Calculated properties

We ran PET-OMAD-S (machine-learned potential) on an As_S center (next to 1 Nb and 2 Ta) in a sheet of Ta3NbS8 (1 in 24) and found that its energy of substitution is 2.15 eV.

We ran PET-OMat-S (machine-learned potential) on In4GaP5 (space group Imm2) and found that its shear modulus (VRH average) is 33.66 GPa, its Hill-averaged Young's modulus is 85.31 GPa, its ν_VRH is 0.267 and its empirically estimated Vickers hardness is 5.083 GPa.

We ran DFT-r2SCAN on HfGeO4 (space group Cmmm) and found that its hole conductivity effective mass (directional harmonic mean) is 1.719 m_0 and its largest normal-mode wavenumber at the simulation cell's Brillouin-zone center is 820.2 cm-1.

We ran MACE-MPA-0 (machine-learned potential) on Al2AsP (space group Pmc21) and found that its E_form is -0.55 eV per atom.

We ran DFT-PBE on an ultrathin sheet of ZrCl2 and found that its calculated electronic band gap is 1.06 eV.

We ran DFT-PBEsol on Zn4SnSiO8 (space group F-43m) and found that its calculated widest gap in the density of states around EF is 1.337 eV and its calculated HOMO-LUMO energy gap ΔEHL is 1.337 eV.

We ran PET-OMat-S (machine-learned potential) on ZrTa2C3 (space group Immm) and found that its cell volume per atom is 11.7 Å^3/atom.

When a Ta_Nb center in NbN (space group Amm2) (under -1.2% of biaxial strain in the (10-10) plane, 6.25% Ta) is calculated with DFT-PBE, the unit cell dimension a is 2.846 Å, the b-axis length is 2.924 Å, the length of lattice vector c is 5.163 Å, the average distance from the dopant site to its 6 nearest neighbors is 2.211 Å and the change in average atomic volume is -0.011 %.

When Ru3Cu4Al3 (space group Pm) is calculated with DFT-r2SCAN, the E_form is -0.20 eV per atom.

When Hg2ZnS2Se (space group P3m1) is calculated with MACE-MPA-0+D3(BJ) (machine-learned potential), the E_form is -0.35 eV per atom.

When the (11-20) surface of InGaPSb (space group R3m) (6.4 Å film) is calculated with DFT-PBE, the valence band maximum below the vacuum level is 4.88 eV.

When the (010) surface of CoNiGeSi (space group Pmn21) (10.5 Å film) is calculated with DFT-PBEsol, the E_vac − EF is 4.79 eV.

In the lab, SiC (phase not stated) shows a Poisson's ratio of 0.14 (ceramic grade SiC-3), a longitudinal speed of sound of 11.82 km/s (ceramic, 293 K, sintered) and a transverse speed of sound of 7485 m/s (ceramic). In the lab, SiC (α (mainly 6H), P63mc) shows a shear modulus of 183 GPa (ceramic, pressureless sintered with B, residual graphite, density 3.163 g/cm3, ultrasonic wave speeds). In the lab, SiC (α, P63mc) shows a Young's modulus of 410 GPa (ceramic, sintered). When 2H-SiC (space group P63mc) is calculated with PET-OMat-S (machine-learned potential), the shear modulus (VRH average) is 186.7 GPa, the Hill-averaged Young's modulus is 431.5 GPa, the mixing enthalpy (reference states: Si and C, both in space group P63/mmc) is -281.7 meV atom⁻¹, the ν_VRH is 0.156, the longitudinal sound velocity vl (polycrystalline) is 12.02 km/s and the transverse acoustic velocity vT in polycrystalline form is 7.675 km/s.

When the (11-20) surface of Pb3SSeTe (space group P3m1) (8.6 Å film) is calculated with HSE06@PBE, the valence band maximum below the vacuum level is 4.99 eV.

When a Cd_In center (next to 12 In) in AuAg4In3 (space group P-6m2) (1 in 12) is calculated with MACE-MPA-0 (machine-learned potential), the energy of substitution is -0.06 eV.

We ran DFT-PBEsol on CaCo2S4 (space group Fd-3m) and found that its electron effective mass m* is 0.58 m_0.

We ran MS2 on a V_Si^0 center (next to 1 Ge and 3 Si) in Si7Ge (space group P-43m) (32-atom cell) and found that its largest local spin magnetic moment μ_spin is 0.162 μ_B.

When an ultrathin sheet of Pt3Te2SSe3 is calculated with DFT-HSE06, the calculated electronic band gap is 1.76 eV.

We ran r²SCAN+rVV10 on Sn substituting for Mo in WMo2TaN4 (space group P-6m2) (1 in 8) and found that its DOS within ~0.4 eV of EF is 0.299 states/eV per atom.

We ran DFT-PBEsol on the (110) surface of RuRhAl2 (space group P4/mmm) (8.4 Å film) and found that its γ_surf is 2.46 J/m².

We ran rSCAN on Ga2AlAs2Sb (space group P3m1) and found that its calculated electronic band gap is 0.00 eV.

We ran DFT-PBE on the (0001) surface of hcp Cu (10.3 Å film) and found that its DOS within ~0.2 eV of EF is 0.354 states/eV per atom.

We ran DFT-PBE on TaSiC2 (space group P63mc) and found that its cell volume per atom is 12.4 Å^3/atom.

When a Zn_Al center (3-fold site) in IrAl3 (space group P63/mmc) (16.7% Zn) is calculated with DFT-PBE, the DOS within ~0.4 eV of EF is 0.168 states/eV per atom.

We ran PET-OMat-S (machine-learned potential) on Ga2AsBi (space group P3m1) and found that its shear modulus (VRH average) is 18.38 GPa, its Hill-averaged Young's modulus is 48.26 GPa, its elastic stiffness constant C11 is 74.76 GPa, its elastic stiffness constant C12 is 34.21 GPa, its elastic stiffness constant C13 is 20.01 GPa and its elastic stiffness constant C33 is 89.09 GPa.

We ran DFT (LDA) on the (100) surface of SnSi2 (space group I-4m2) (8.3 Å film, hydrogen-capped) (remark: doubtful: it includes the strain energy of another functional's geometry) and found that its surface energy referenced to the bulk and molecular H2 is 0.098 J/m².

We ran PBE+D3(BJ) on an ultrathin sheet of BiSbSeTe2 (space group R3m) (2 layers) and found that its calculated minimum direct band gap is 0.494 eV.

Measurements on GaAs (F-43m) find an electron affinity of 4.07 eV (300 K). When the (11-20) surface of wurtzite GaAs (10.0 Å film) is calculated with DFT-PBEsol, the CBM depth below vacuum is 3.94 eV.

When MgZnCdHgSe4 (space group Pm) is calculated with DFT-PBE, the E_form is -0.68 eV per atom.

We ran DFT-r2SCAN on Hf2Ge (space group I4/mcm) (under -2% of biaxial strain in the (001) plane) and found that its DOS within ~0.4 eV of EF is 0.426 states/eV per atom.

When an O_N center (site 3 of 6) in Hf2TiNb3N6 (space group P3m1) (4.17% O) is calculated with DFT-PBE, the unit cell dimension a is 3.029 Å, the length of lattice vector c is 16.48 Å, the average distance from the dopant site to its 6 nearest neighbors is 2.273 Å and the change in average atomic volume is 0.206 %.

We ran DFT-PBEsol on an As_P center in LaIrP (space group I41md) (1 in 10) and found that its DOS within ~0.4 eV of EF is 0.605 states/eV per atom.